Calculated properties

formula & symmetry & method & result \\
\hline
Cs2NaBiCl6 & Fm-3m & r2SCAN+rVV10 & crystal density 3.78 g/cm^3; formation energy with respect to competing phases -12 meV per atom; cohesive energy 3.25 eV per atom \\
Ra2Ba3Ge3 & Fmmm, No. 69 & r²SCAN & crystal density 5.66 g/cm^3; cohesive energy 3.15 eV per atom; DOS at the Fermi level 0.268 per eV per atom \\
K3BN2 & R-3c & r²SCAN & crystal density 2.26 g/cm^3; formation energy with respect to competing phases -51 meV per atom; cohesive energy 3.61 eV per atom \\
Th3ScPb3Bi & Cm, No. 8 & GGA-PBEsol & crystal density 10.46 g/cm^3; DOS at the Fermi level 0.34 per eV per atom \\
BaAg2Se2 & P-3m1, No. 164 & r2SCAN+rVV10 & crystal density 6.48 g/cm^3; formation energy with respect to competing phases 18 meV per atom; cohesive energy 3.82 eV per atom \\
RbSc5Te8 & C2/m & r2SCAN+rVV10 & crystal density 5.03 g/cm^3; formation energy with respect to competing phases -17 meV per atom; cohesive energy 4.46 eV per atom \\
Cs2InBrF4 & P4/mmm, No. 123 & r2SCAN+rVV10 & crystal density 4.73 g/cm^3; cohesive energy 3.89 eV per atom \\
BiInTe3 & R-3m, No. 166 & r2SCAN+rVV10 & crystal density 7.06 g/cm^3; formation energy with respect to competing phases 22 meV per atom; cohesive energy 2.86 eV per atom \\
Zr5As3P & P63/mcm & r²SCAN & crystal density 7.10 g/cm^3; formation energy with respect to competing phases 130 meV per atom; cohesive energy 5.70 eV per atom; DOS at the Fermi level 0.52 per eV per atom \\
Li8Ca3MgF16 & P4/nmm, No. 129 & r²SCAN & crystal density 2.93 g/cm^3; formation energy with respect to competing phases 30 meV per atom; cohesive energy 4.79 eV per atom \\
KSnBr2F & Imm2, No. 44 & r2SCAN+rVV10 & crystal density 4.03 g/cm^3; formation energy with respect to competing phases 51 meV per atom; cohesive energy 3.40 eV per atom \\
SrTiGeO5 & P21/c, No. 14 & r²SCAN & crystal density 4.67 g/cm^3; formation energy with respect to competing phases -18 meV per atom; cohesive energy 5.93 eV per atom \\
SrBiI & Imm2, No. 44 & r2SCAN+rVV10 & crystal density 6.63 g/cm^3; cohesive energy 3.33 eV per atom; DOS at the Fermi level 0.071 per eV per atom \\
CaNiCuP2 & I-4m2, No. 119 & r²SCAN & crystal density 5.09 g/cm^3; formation energy with respect to competing phases 8 meV per atom; cohesive energy 4.27 eV per atom; DOS at the Fermi level 0.25 per eV per atom \\
SrInSn & P63mc, No. 186 & HSE & crystal density 5.48 g/cm^3 \\
Tl5Cu9Te10 & I-4, No. 82 & r²SCAN & crystal density 7.74 g/cm^3; formation energy with respect to competing phases 14 meV per atom; cohesive energy 3.02 eV per atom; DOS at the Fermi level 0.37 per eV per atom \\
Li5AgSi2 & P-4m2 & r²SCAN & crystal density 2.86 g/cm^3; formation energy with respect to competing phases 41 meV per atom; cohesive energy 2.74 eV per atom; DOS at the Fermi level 0.30 per eV per atom \\
Li2IrZn & F-43m, No. 216 & LDA & crystal density 9.06 g/cm^3; DOS at the Fermi level 0.28 per eV per atom \\
Sr3Ti3O6(BO3)2 & P-62m, No. 189 & r²SCAN & crystal density 4.25 g/cm^3; cohesive energy 6.50 eV per atom \\
sulvanite Cu3NbSe4 & P-43m & r²SCAN & crystal density 5.48 g/cm^3; formation energy with respect to competing phases -94 meV per atom; cohesive energy 4.14 eV per atom \\
CaI2·H2O & Imm2, No. 44 & r2SCAN+rVV10 & crystal density 4.02 g/cm^3 \\
Be2ZrF8 & I-4, No. 82 & r²SCAN & crystal density 3.81 g/cm^3; cohesive energy 5.52 eV per atom \\
Y4Pt3Si & Pmn21, No. 31 & r²SCAN & crystal density 9.03 g/cm^3; formation energy with respect to competing phases 22 meV per atom; cohesive energy 5.99 eV per atom; DOS at the Fermi level 0.43 per eV per atom \\
RaCaPb2F8 & I-4m2, No. 119 & r²SCAN & crystal density 6.66 g/cm^3; cohesive energy 4.67 eV per atom \\
LiMg2Sb & Fm-3m & r²SCAN & crystal density 3.24 g/cm^3; formation energy with respect to competing phases 402 meV per atom; cohesive energy 2.01 eV per atom; DOS at the Fermi level 0.37 per eV per atom \\
Ti2ReGa & Fm-3m, No. 225 & r²SCAN & crystal density 9.61 g/cm^3; formation energy with respect to competing phases 94 meV per atom; cohesive energy 5.42 eV per atom; DOS at the Fermi level 0.31 per eV per atom \\
KAcO2 & R-3m, No. 166 & r2SCAN+rVV10 & crystal density 6.24 g/cm^3; formation energy with respect to competing phases -78 meV per atom; cohesive energy 5.43 eV per atom \\
Cd7Se6Cl2 & P-4m2, No. 115 & r2SCAN+rVV10 & crystal density 5.27 g/cm^3; formation energy with respect to competing phases 25 meV per atom; cohesive energy 2.72 eV per atom \\
K2Te3 & Immm & r²SCAN & crystal density 4.12 g/cm^3; formation energy with respect to competing phases 11 meV per atom; cohesive energy 2.56 eV per atom \\
CdSbBr2 & P-3m1, No. 164 & r2SCAN+D4 & crystal density 5.21 g/cm^3; formation energy with respect to competing phases 22 meV per atom \\
CsCuCdS2 & P3m1 & r2SCAN+rVV10 & crystal density 5.07 g/cm^3; cohesive energy 3.30 eV per atom \\
Ti3RhH & P42/mmc, No. 131 & r2SCAN+rVV10 & crystal density 6.35 g/cm^3; formation energy with respect to competing phases 130 meV per atom; cohesive energy 5.01 eV per atom; DOS at the Fermi level 0.77 per eV per atom \\